{"compound": "N-doped Pca2₁ Hf₀.₅Zr₀.₅O₂ with N substituting on 3.12% of the anion sublattice and compensating O vacancies on 1.56% of O sites", "system": "(001) film, +2% epitaxial strain, one Hf₁₆Zr₁₆O₆₁N₂ SQS supercell", "method": "r2SCAN+rVV10", "effective coordination number of N": 3.8, "mean bond length of N [Å]": 2.143}
{"compound": "wurtzite AlN with 12.5% Zn and 12.5% Sn on the cation sublattice", "system": "fully relaxed Al₃₆Zn₆Sn₆N₄₈ supercell, one special quasi-random structure", "method": "r2SCAN+rVV10", "effective coordination number of N": 3.9, "mean bond length of N [Å]": 1.921}
{"compound": "rocksalt (RS) Al₀.₆₇Sc₀.₃₃N supercell with 12.5 substitutional Ca atoms per 100 cation sites and 4.17 compensating vacancies per 100 N sites", "system": "fully relaxed Al₂₆Sc₁₆Ca₆N₄₆ supercell, one special quasi-random structure", "method": "r2SCAN+rVV10", "effective coordination number of N": 5.0, "mean bond length of N [Å]": 2.093}
{"compound": "sphalerite-type Al₀.₆₇Sc₀.₃₃N with 2.08% Ti occupancy of the cation sites and 2.08% C occupancy of the anion sites", "system": "fully relaxed Al₃₁Sc₁₆TiCN₄₇ supercell, one special quasi-random structure", "method": "r2SCAN+rVV10", "effective coordination number of N": 3.8, "mean bond length of N [Å]": 1.952, "effective coordination number of C": 4.0, "mean bond length of C [Å]": 1.987}
{"compound": "zb-Ga₀.₇₅Sc₀.₂₅N:Y with Y on 12.5% of cation sites", "system": "fully relaxed Ga₃₀Sc₁₂Y₆N₄₈ supercell, one special quasi-random structure", "method": "r2SCAN+rVV10", "effective coordination number of N": 3.8, "mean bond length of N [Å]": 2.012}
{"compound": "wurtzite GaN with 8.33% Zn and 8.33% Ti on the cation sublattice", "system": "(0001) film, 0% epitaxial strain, one Ga₄₀Zn₄Ti₄N₄₈ SQS supercell", "method": "r2SCAN+rVV10", "effective coordination number of N": 4.0, "mean bond length of N [Å]": 1.948}
{"compound": "wurtzite GaN with 16.7% Li and 16.7% Nb on the cation sublattice", "system": "fully relaxed Ga₃₂Li₈Nb₈N₄₈ supercell, one special quasi-random structure", "method": "r2SCAN+rVV10", "effective coordination number of N": 3.8, "mean bond length of N [Å]": 1.959}
{"compound": "planar-constrained hexagonal h-AlN with 12.5% of the cations replaced by Zn and 12.5% by Si", "system": "fully relaxed Al₃₆Zn₆Si₆N₄₈ supercell, one special quasi-random structure", "method": "r2SCAN+rVV10", "effective coordination number of N": 4.4, "mean bond length of N [Å]": 1.929}
{"compound": "zinc blende Ga0.75Sc0.25N with Y on 4.17% of the cation sites", "system": "stress-free, one quasi-random Ga34Sc12Y2N48 cell", "method": "r2SCAN+rVV10", "effective coordination number of N": 3.9, "mean bond length of N [Å]": 1.990}
{"compound": "zb-Al₀.₆₇Sc₀.₃₃N:Y with Y on 8.33% of cation sites", "system": "fully relaxed Al₂₈Sc₁₆Y₄N₄₈ supercell, one special quasi-random structure", "method": "r2SCAN+rVV10", "effective coordination number of N": 3.7, "mean bond length of N [Å]": 1.973}
{"compound": "rock-salt Ga₀.₇₅Sc₀.₂₅N doped with 2.08 at.% Lu (cation basis)", "system": "fully relaxed Ga₃₅Sc₁₂LuN₄₈ supercell, one special quasi-random structure", "method": "r2SCAN+rVV10", "effective coordination number of N": 5.9, "mean bond length of N [Å]": 2.145}
{"compound": "wurtzite GaN with 33.3% Zn and 16.7% Nb on the cation sublattice", "system": "fully relaxed Ga₂₄Zn₁₆Nb₈N₄₈ supercell, one special quasi-random structure", "method": "r2SCAN+rVV10", "effective coordination number of N": 3.9, "mean bond length of N [Å]": 1.972}